Task: estimate the DD-PBE0 result for H at an interstitial site in amorphous InGaZnO4 formed by cooling at 3 K/ps (remark: a learned potential made the glass; not checked against measurements; some of its traps are shallow in r2SCAN, and may ionise in a larger cell).
Answer: standard deviation over sites of the energy as a hydroxyl beside two trapped electrons less that as a hydride (charge -1) 0.36 eV